Computed values

At the HSE06+D3(BJ) level, HfTiSe2Te2 in P-3m1 shows a theoretical band gap Eg of 0.00 eV. According to DFT-HSE06, Mg7S3SeTe3 in R3m has a theoretical band gap Eg of 2.20 eV.